According to SCAN, PdNi2 (space group No. 139) (FM) (remark: doubtful: it includes the strain energy of another functional's geometry) has a ΔEf of 0.04 eV atom⁻¹. According to GGA-PBE, ScGeSbTe4 (space group No. 67) has a lattice parameter along the a axis of 8.463 angstrom, a b lattice parameter of 11.83 angstrom, a unit-cell edge length c of 8.593 angstrom, a density of 5.789 g/cm³, a mean nearest-neighbor separation of 2.968 angstrom and a smallest first-neighbour distance of scandium of 2.958 angstrom.